Calculated properties

formula & system & theory & remark & adsorption energy (negative if bound) [eV] \\
\hline
HCOOH on trimethylsilylated α-cristobalite SiO2(101) (2.4 OSiMe3 and 2.4 OH per nm²) & coverage 0.61 per nm², intact & ωB97M-V//r2SCAN+rVV10 & not checked against measurements; distant slab atoms move, so it may depend on the cell's size; one of several forms of this termination; at best metastable, as a reacted form is lower in r2SCAN+rVV10 & -0.75 \\